DFT results

Calculations on oxygen hopping between interstitial positions in platinum (Pt) (space group No. 225) (under 1 bar of O2, as if the solution stayed dilute and no compound formed) with PBEsol + harmonic transition-state theory on rescaled r2SCAN geometries and vibrations (remark: the same calculation in r2SCAN missed its lab check on diffusivities; run without spin, though r2SCAN would give the crystal moments) yield a log10 permeability in atoms/(m·s) at 100 °C of -25.7, a log10 permeability in atoms/(m·s) at 400 °C of -6.1 and a log10 permeability in atoms/(m·s) at 800 °C of 3.1.

With PBEsol + harmonic transition-state theory on rescaled r2SCAN geometries and vibrations, we obtain for hydrogen hopping between interstitial positions in hafnium mononitride (HfN) (space group No. 225) (no tunneling, under 1 bar of H2, as if the solution stayed dilute and no compound formed) (remark: not checked against measurements) a log10 permeability in atoms/(m·s) at 100 °C of -20.6, a log10 permeability in atoms/(m·s) at 400 °C of -2.8 and a log10 permeability in atoms/(m·s) at 800 °C of 5.5.

Calculations on fluorine hopping between interstitial positions in niobium trialuminide (NbAl3) (space group No. 139) (in the fastest direction, within the (001) plane, under 1 bar of F2, as if the solution stayed dilute and no compound formed) with PBEsol + harmonic transition-state theory on rescaled r2SCAN geometries and vibrations (remark: not checked against measurements; a lower path may have been missed; the barrier differs much at the rougher settings that chose the path; beyond the dilute limit, so only a formal value) yield a log10 permeability in atoms/(m·s) at 100 °C of 20.0, a log10 permeability in atoms/(m·s) at 400 °C of 19.2 and a log10 permeability in atoms/(m·s) at 800 °C of 18.9.

Calculations on hydrogen hopping between interstitial positions in gold (Au) (space group No. 225) (no tunneling, under 1 bar of H2, as if the solution stayed dilute and no compound formed) with PBEsol + harmonic transition-state theory on rescaled r2SCAN geometries and vibrations (remark: the same calculation in r2SCAN missed its lab check on activation energies) yield a log10 permeability in atoms/(m·s) at 100 °C of 8.8, a log10 permeability in atoms/(m·s) at 400 °C of 13.5 and a log10 permeability in atoms/(m·s) at 800 °C of 15.8.

With r2SCAN+rVV10 + harmonic transition-state theory on rescaled r2SCAN geometries and vibrations, we obtain for fluorine hopping between interstitial positions in ruthenium metal (Ru) (space group No. 194) (in the fastest direction, along [001], under 1 bar of F2, as if the solution stayed dilute and no compound formed) (remark: not checked against measurements; reaching this path from the most stable site may cost more) a log10 permeability in atoms/(m·s) at 100 °C of -32.6, a log10 permeability in atoms/(m·s) at 400 °C of -10.2 and a log10 permeability in atoms/(m·s) at 800 °C of 0.2.

Calculations on N migration by the interstitial mechanism in Rh (space group Fm-3m) (under 1 bar of N2, as if the solution stayed dilute and no compound formed) with r2SCAN+rVV10 + harmonic transition-state theory on rescaled r2SCAN geometries and vibrations (remark: the same calculation in r2SCAN missed its lab check on diffusivities) yield a log10 permeability in atoms/(m·s) at 100 °C of -21.6, a log10 permeability in atoms/(m·s) at 400 °C of -3.9 and a log10 permeability in atoms/(m·s) at 800 °C of 4.4.

With r2SCAN+rVV10 + harmonic transition-state theory on rescaled r2SCAN geometries and vibrations, we obtain for boron hopping between interstitial positions in titanium trialuminide (TiAl3) (space group No. 139) (in the fastest direction, within the (001) plane, under 1 bar each of B2H6 and H2, as if the solution stayed dilute and no compound formed) (remark: not checked against measurements) a log10 permeability in atoms/(m·s) at 100 °C of -2.3.

Calculations on Ar migration by the interstitial mechanism in CuAl2 (space group I4/mcm) (in the fastest direction, along [001], under 1 bar of Ar, as if the solution stayed dilute and no compound formed) with PBEsol + harmonic transition-state theory on rescaled r2SCAN geometries and vibrations (remark: not checked against measurements; the small cell strains the interstitial, raising its energy; the small cell strains the saddle, raising its energy; one saddle of the network is mostly a move of host atoms, with an assumed prefactor) yield a log10 permeability in atoms/(m·s) at 100 °C of -66.5, a log10 permeability in atoms/(m·s) at 400 °C of -30.2 and a log10 permeability in atoms/(m·s) at 800 °C of -13.4.